Computed values

Ba2TiO4 in I4/mmm | GGA-PBE | Hill shear modulus 54.72 GPa | E_VRH 139.1 GPa | C11 187.2 GPa | C12 69.14 GPa | C13 61.46 GPa
monoclinic InSe | LDA | Hill shear modulus 18.27 GPa | E_VRH 46.48 GPa
ordered Al0.75Ga0.25H3 in R-3m | LDA | Hill shear modulus 32.60 GPa | E_VRH 74.55 GPa | C11 79.88 GPa | C12 13.05 GPa | C13 9.90 GPa
Sr2RuTaO6 in P4/mmm | SevenNet-l3i5 (machine-learned potential) | Hill shear modulus 69.72 GPa | E_VRH 184.3 GPa | C11 314.9 GPa | C12 115.6 GPa | C13 105.3 GPa | C33 271.2 GPa